Calculated properties

When Sr₂(OH)₂IBr [Cm] is calculated with r²SCAN, the formation enthalpy is -2.1 eV per atom.

We ran r²SCAN on CsLiRhF₆ [P312] and found that its formation enthalpy is -2.4 eV per atom.

When Ta₆AlSb [Pm3̄] is calculated with r²SCAN, the formation enthalpy is -0.2 eV per atom.

We ran r²SCAN on Ta₅GeB₂ [I4/mcm] and found that its formation enthalpy is -0.7 eV per atom.

When ZrMn₂P₂ [I4/mmm] is calculated with r²SCAN, the formation enthalpy is -0.8 eV per atom.

When Ca₂Cu₅Si₃ [Ibam] is calculated with r²SCAN, the formation enthalpy is -0.3 eV per atom.

When Nb3AsP6O24 [R3] is calculated with r²SCAN, the formation enthalpy is -2.4 eV per atom.

We ran r2SCAN+U on MgCoGe₂O₆ [P1̄] and found that its formation enthalpy is -2.1 eV per atom.